{"compound": "cubic GaAs (gallium monoarsenide)", "space_group": "F-43m, #216", "system": "coherent twin boundary on (111), rotation twin, n = 10×10²⁰ cm⁻³", "method": "PBEsol on r²SCAN geometries", "remark": "not checked against measurements", "fault energy [mJ/m²]": 16.5}
{"compound": "F-covered Si(100)-p(2×1) with all dimers doubly occupied (one F per dimer Si)", "system": "F atom (bonded to Si of the surface; one of 2 alike) of reacted XeF2 (split into Xe (with no bond to the surface) and 2 × F (on Si)), surface coverage 0.85 nm⁻²", "method": "PBEsol ΔSCF on r²SCAN+rVV10 geometries", "remark": "not checked against measurements; other products may be lower", "core-level F 1s binding-energy shift (relative to F bonded to Xe in gaseous XeF2) [eV]": 0.52}
{"compound": "HfO2:Si (Pca2₁, Si on 6.25% of cation sites)", "system": "(111) film with ε_xx = ε_yy = -2% in the film plane, one Hf30Si2O64 SQS supercell, all polar units switched together via the tetragonal phase", "method": "HSE06 on r²SCAN+rVV10 geometries", "remark": "the tetragonal structure is distorted", "computed band gap (at the transition state) [eV]": 6.17}
{"compound": "Ru(0001) at a terrace loading of 1.0 F/nm²", "system": "etch step *Ru + *F → RuF(g) (the Ru is an adatom, and takes F from the terrace), lateral cell area of 1.01 nm²", "method": "r²SCAN+rVV10", "remark": "not checked against measurements; its electronic state is in doubt", "reaction energy (to the adsorbed product in its lowest form found) [eV]": -0.71}
{"compound": "the aqueous cleavage of the Si-O bond of Si(OH)3-OSi(OSiH3)3 (a cluster model of SiO2) by F⁻", "system": "3 further explicit waters, etchant at 1 mol/L, associative path", "method": "PBE0-D3(BJ)/SMD//B3LYP-D4", "remark": "this method missed its lab check; the change with temperature is unreliable", "log10 of the Eyring rate per bond in s⁻¹ (80 °C, 1 mol/L of etchant)": 4.2}
{"compound": "F_O defect in a-In-Ga-Zn-O with a cation ratio of In:Ga:Zn = 10:1:1", "system": "relative to half a molecule each of F2 and O2, electron chemical potential at the CBM, O site originally bonded to In at 2.07, 2.10 and 2.16 Å", "method": "HISS", "remark": "a learned potential made the glass; not checked against measurements; one site in one model; the ion has left its site, so it's more like an interstitial near a neutral vacancy", "formation energy (charge -1) [eV]": 0.55}
{"compound": "wurtzite Al0.67Sc0.33N with Zn on 12.5% of the cation sites and compensating vacancies on 4.17% of the N sites", "system": "σ = 0, Al26Sc16Zn6N46 SQS (one configuration), homogeneous P reversal, wurtzite → h-BN-like → inverted wurtzite", "method": "PBEsol", "remark": "the same calculation in r2SCAN+rVV10 missed its lab check; real films switch at far lower fields", "intrinsic coercive field from the path's steepest slope (forward) [MV/cm]": 9.5, "intrinsic coercive field from the path's steepest slope (backward) [MV/cm]": 3.4}
{"compound": "atomic Cl adsorbed on Si-terminated CoSi2(111) precovered with 10.8 O per nm²", "system": "1.12 nm² cell", "method": "RPBE//rev-vdW-DF2", "remark": "the same calculation in rev-vdW-DF2 missed its lab check on clean surfaces; the surface itself rearranges; the layer rearranges into a lower form than its reference; the layer has a lower arrangement that the search missed; may include a further rebuilding of the surface", "adsorption energy (negative if bound) [eV]": -3.32, "change in adsorption energy from the clean surface (positive if weaker) [eV]": -0.57}
{"compound": "isolated He⁰–Ta⁰ atom pair", "system": "zero of energy at infinitely separated atoms, lowest electronic state obtained", "method": "scalar-relativistic r²SCAN", "remark": "not checked against measurements; lacks spin-orbit coupling, which matters here", "interaction energy (1.2 Å apart) [eV]": 8.349, "interaction energy (1.3 Å apart) [eV]": 5.207, "interaction energy (1.4 Å apart) [eV]": 3.250, "interaction energy (1.5 Å apart) [eV]": 2.054, "interaction energy (1.6 Å apart) [eV]": 1.328, "interaction energy (1.8 Å apart) [eV]": 0.641}
{"compound": "transition state in the aqueous cleavage of the Si-Si bond of Si(SiH3)F2-SiH3 (a cluster model of silicon) by HF", "system": "1 further explicit water, etchant at 1 mol/L, direct path with no adduct; at this point: Si-F forms, Si-Si breaks and 2 H transfers", "method": "ωB97M-V/SMD//B3LYP-D4", "Si-Si Wiberg bond order (bond to the leaving group)": 0.49, "intrinsic atomic orbital charge on the central Si [e]": 1.47, "intrinsic atomic orbital charge on the leaving Si [e]": -0.05, "Si-F Wiberg bond order (forming bond)": 0.59}
{"compound": "MoH* dissociation to Mo* and H* on the Si-terminated (112) surface of tetragonal MoSi2", "method": "harmonic transition-state theory on r²SCAN+rVV10//rev-vdW-DF2", "remark": "the same calculation in rev-vdW-DF2 missed its lab check on barriers; the barrier may be too low, as DFT didn't follow the whole path", "log10 of the forward rate constant in s⁻¹ (200 °C)": 5.0, "log10 of the forward rate constant in s⁻¹ (300 °C)": 6.4, "log10 of the forward rate constant in s⁻¹ (400 °C)": 7.5, "log10 of the backward rate constant in s⁻¹ (300 °C, per site at unit coverages)": 6.0}
{"compound": "Ruddlesden-Popper Ca3Hf2O7", "system": "stress-free, space group Cmc21, the ideal Ruddlesden-Popper cell's axes a ≤ b, single domain at 0 K and fixed strain", "method": "LDA", "remark": "not checked against measurements", "permittivity between fields of ±1 MV/cm (along b)": 21.5, "polarization induced by 1 MV/cm (along b, in the stiffer sense) [μC/cm²]": 1.80, "energy density stored at 1 MV/cm (along b, in the stiffer sense) [J/cm³]": 0.90, "polarization induced by 1 MV/cm (along b, in the softer sense) [μC/cm²]": 1.82, "energy density stored at 1 MV/cm (along b, in the softer sense) [J/cm³]": 0.91}
{"compound": "amorphous Ga-Zn oxide (Ga:Zn = 1:1)", "system": "Ga atom (neighbours O at 1.79, 1.86, 1.89 and 1.90 Å; nearest metal Ga at 2.96 Å; 5.03 Å from the defect) at an O vacancy (charge +1; the missing O was bonded to 1 Ga and 2 Zn; nearest metals Zn at 1.6 Å, Zn at 2.0 Å, Ga at 2.8 Å, Ga at 3.2 Å and Ga at 3.4 Å)", "method": "HSE06 on r²SCAN geometries", "remark": "a learned potential made the glass; this form is never the stable one in HSE06", "net s spin on the atom (in its PAW sphere) [electrons]": 0.002, "net p spin on the atom (in its PAW sphere) [electrons]": 0.002, "net d spin on the atom (in its PAW sphere) [electrons]": 0.000}
{"compound": "antipolar orthorhombic (Pbca) HfO2 with Ni on 6.25% of the cation sites and compensating vacancies on 3.12% of the O sites", "system": "stress-free, one quasi-random Hf30Ni2O62 cell", "method": "LDA", "remark": "not checked against measurements", "energy relative to the polar Pca21 phase [meV per formula unit]": -9.4}
{"compound": "hexagonal MoS2 (moly disulfide)", "space_group": "P6_3/mmc, #194", "system": "2H phase, stretched in the [2-1-10] direction, transverse and shear stresses relaxed", "method": "optB88-vdW", "true tensile stress (at 1% tensile strain) [GPa]": 1.88, "true tensile stress (at 2.5% tensile strain) [GPa]": 4.44, "true tensile stress (at 5% tensile strain) [GPa]": 8.02, "true tensile stress (at 7.5% tensile strain) [GPa]": 10.8, "true tensile stress (at 10% tensile strain) [GPa]": 13.0, "true tensile stress (at 12.5% tensile strain) [GPa]": 14.6}
{"compound": "amorphous In-Ga mixed oxide with a molar In-to-Ga ratio of 3:1", "system": "In atom (neighbours O at 2.05, 2.10, 2.11, 2.11 and 2.22 Å; nearest metal In at 3.16 Å; 4.99 Å from the defect) at an O vacancy (charge +1; the missing O was bonded to 2 In and 2 Ga; nearest metals Ga at 1.8 Å, Ga at 2.2 Å, In at 2.5 Å, In at 2.6 Å and In at 3.6 Å)", "method": "LAK on r²SCAN geometries", "remark": "not checked against measurements; a learned potential made the glass; it may ionize in a larger cell; the isotropic part lacks core polarization; this form is never the stable one in HSE06", "isotropic ¹¹⁵In hyperfine coupling [MHz]": 184, "principal ¹¹⁵In hyperfine value (smallest in size) [MHz]": 180, "principal ¹¹⁵In hyperfine value (middle in size) [MHz]": 180, "principal ¹¹⁵In hyperfine value (largest in size) [MHz]": 191}